First-principles data

According to LDA, TaWSe8 in P422 has a density of states within about 0.2 eV of the Fermi level of 0.295 states/eV per atom.

At the PBE level, SrPd5 in P6/mmm shows a density of states within about 0.2 eV of the Fermi level of 0.861 states/eV per atom.

At the LDA (VWN) level, Al1 Cu1 Ni1 in I4mm (+1% biaxial strain in the (100) plane) shows a density of states within about 0.2 eV of the Fermi level of 0.442 states/eV per atom and a mean Fermi velocity of 6.514 10⁵ m/s.

According to vdW-DF-C09, Hg4 Se4 Sn1 Te1 in R3m (remark: doubtful) has a density of states within about 0.2 eV of the Fermi level of 0.220 states/eV per atom.

According to WC, TaRhCu2 in P4/mmm has a density of states within about 0.2 eV of the Fermi level of 1.020 states/eV per atom and a mean Fermi velocity of 2.919 10⁵ m/s.

According to r2SCAN, Cu1 W2 in Fm-3m has a density of states within about 0.2 eV of the Fermi level of 0.775 states/eV per atom and a mean Fermi velocity of 4.772 10⁵ m/s.

According to r2SCAN, CoPd3Ni2Si3 in I-4m2 (at 6 GPa) has a density of states within about 0.2 eV of the Fermi level of 0.607 states/eV per atom.

According to PBE, Nb1 O6 Sr2 Ti1 in P4/mmm has a density of states within about 0.2 eV of the Fermi level of 0.204 states/eV per atom.

According to r2SCAN, Ge1 Ni1 Pt1 Si1 in P2<sub>1</sub>/m has a density of states within about 0.2 eV of the Fermi level of 0.355 states/eV per atom.

According to PBE, Nb1 Si4 V2 Zr1 in Pmm2 has a density of states within about 0.2 eV of the Fermi level of 0.692 states/eV per atom.

At the TPSS level, Al1 Sb2 Ti1 in P-4m2 shows a density of states within about 0.2 eV of the Fermi level of 0.813 states/eV per atom, a mean Fermi velocity of 1.697 10⁵ m/s, a spin polarisation near the Fermi level of 96.96 % and a largest spin moment on one atom of 0.874 μB.

According to r2SCAN, ordered HgS<sub>0.5</sub>Se<sub>0.5</sub> in R-3m has a density of states within about 0.2 eV of the Fermi level of 0.450 states/eV per atom and a mean Fermi velocity of 4.874 10⁵ m/s.

At the TPSS level, Co2NiIn3 in P-3m1 shows a density of states within about 0.2 eV of the Fermi level of 0.419 states/eV per atom, a spin polarisation near the Fermi level of -0.19 % and a largest spin moment on one atom of 0.923 μB.

According to r2SCAN, Al2 Ni1 Rh1 in P4/mmm has a density of states within about 0.2 eV of the Fermi level of 0.418 states/eV per atom and a mean Fermi velocity of 4.844 10⁵ m/s.

According to WC, C2 Cr1 N2 W3 in Fmm2 (+2.4% biaxial strain in the (001) plane, other dimensions held) has a density of states within about 0.2 eV of the Fermi level of 0.412 states/eV per atom.

According to PBE+D3(BJ), zirconium ditelluride (ZrTe<sub>2</sub>) in P-3m1 (+1% biaxial strain in the (0001) plane) has a density of states within about 0.2 eV of the Fermi level of 0.326 states/eV per atom, a mean Fermi velocity of 5.144 10⁵ m/s, an energy relative to the unstrained cell of 1.301 meV/atom and a mean in-plane stress, positive in tension of 0.829 GPa.

According to PBEsol, Pb4 Pt1 in Ccce has a density of states within about 0.2 eV of the Fermi level of 0.394 states/eV per atom.

According to PBEsol, C2 Si1 Ta1 in P6<sub>3</sub>mc (on the lattice of TiSiC2) has a density of states within about 0.2 eV of the Fermi level of 0.310 states/eV per atom.

According to PBE, Co1 Cu1 Ni2 in C2/m has a density of states within about 0.2 eV of the Fermi level of 1.026 states/eV per atom, a mean Fermi velocity of 2.684 10⁵ m/s, a spin polarisation near the Fermi level of -66.63 % and a largest spin moment on one atom of 1.704 μB.

According to PBEsol, TaCrAlC in P63mc has a density of states within about 0.2 eV of the Fermi level of 0.545 states/eV per atom.

At the revPBE level, a freestanding sheet of Co1 Cr1 Se1 Te1 (remark: doubtful) shows a density of states within about 0.2 eV of the Fermi level of 0.470 states/eV per atom, a spin polarisation near the Fermi level of 71.93 % and a largest spin moment on one atom of 2.464 μB.

At the PBE level, cupric oxide (CuO) in P6<sub>3</sub>mc shows a density of states within about 0.2 eV of the Fermi level of 1.136 states/eV per atom and a mean Fermi velocity of 2.243 10⁵ m/s.

According to PBEsol, Cd1 La1 Li1 P2 in Pmmm (remark: doubtful) has a density of states within about 0.2 eV of the Fermi level of 0.251 states/eV per atom.

According to r2SCAN+D3(BJ), SiC in P-6m2 has a density of states within about 0.2 eV of the Fermi level of 0.257 states/eV per atom, a mean Fermi velocity of 11.48 10⁵ m/s and an energy relative to the Pmma structure of 941.5 meV/atom.